Simulation summary

When the (010) AlBN2 surface (No. 7) (film thickness 16.9 Å) is calculated with r²SCAN+rVV10, the electron affinity χ is 1.9 eV. When I_{Se} (next to 3 Nb) in NbMoS2Se2 (No. 156) (site fraction 1/8) is calculated with r²SCAN+D3(BJ), the DOS within ~0.4 eV of E_F is 0.275 states/eV per atom. When PdAuSn6Sb2 (C2) is calculated with LDA, the computed band gap is 0.0 eV. When the (100) PtCu3 surface (No. 139) (film thickness 9.3 Å) is calculated with GAM (remark: doubtful), the DOS within ~0.2 eV of E_F is 0.253 states/eV per atom. When Cr3Rh7 (No. 12) is calculated with vdW-DF-cx (remark: not the ground state), the DOS within ~0.2 eV of E_F is 1.039 states/eV per atom, the spin polarisation in the vicinity of the Fermi level is 25.53 % and the largest on-site spin moment is 1.815 μ_B. When a neutral Ga-on-La antisite in LaGaSe2 (Pm) (24-atom cell) is calculated with GGA-PBEsol, the average outward movement of the atoms coordinating the defect site is -0.042 Å and the largest displacement of a host atom is 0.222 Å. When the (10-10) Pd6SnSb2 surface (No. 189) (film thickness 6.4 Å) is calculated with GGA-PBEsol, the surface energy is 1.2 J/m2. We ran HSE06 on Al_{Sn} in Sn2Si3C2Ge3 (No. 5) (site fraction 1/6) and found that its computed E_LUMO − E_HOMO is 0.000 eV. We ran r²SCAN on a neutral Cd-on-Hg antisite (site 2 of 2) in Cd2HgSe3 (R3) (24-atom cell) and found that its average outward movement of the atoms coordinating the defect site is -0.019 Å and its largest displacement of a host atom is 0.022 Å. When the (11-20) Sc4GaAlN2 surface (No. 187) (film thickness 6.4 Å) is calculated with PET-OMAD-S (machine-learned potential), the surface energy is 1.5 J/m2. When the (110) surface of HfAuCuIn (F-43m) (9.2 Å film) is calculated with mTASK, the computed band gap is 0.0 eV. When the (010) CaYCuTe3 surface (No. 11) (film thickness 6.3 Å) is calculated with r²SCAN+rVV10+SOC, the ionization potential (IP) is 4.3 eV.